rev-vdW-DF2 predicts that MoO((CH₃)₃CN)* → Mo((CH₃)₃CN)* + O* on Mo(111) (remark: this method missed its lab check) has an activation barrier from the adsorbed reactant of 1.19 eV.